First-principles data

formula	space group	method	remark	average electron effective mass [m₀]
Au3AgLi4S4	C2/m	EV93	-	0.58
AgCs2F5	P4/mmm	DFT-HSE06	doubtful	2.91
ordered Mg0.5Hg0.5Se0.75Te0.25	P3m1	DFT-r2SCAN	-	0.06
Sr2Ag2MgO2Se2	I4/mmm	DFT-PBEsol	-	0.17
Ca4TeSe3	R-3m	DFT-r2SCAN	-	0.39
In2VAsO8	Amm2	optB88-vdW	-	0.41
Sc2Ca2O5	P4/mmm	SCAN+rVV10	-	0.77
HgYNS	R-3m	HSE06+D3(BJ)	-	0.23